Calculated properties

Within anisotropic Eliashberg theory in PBEsol, Sr2RhPtH6 [Fm-3m] is found to have a superconducting temperature by anisotropic Eliashberg theory of 0.0 K.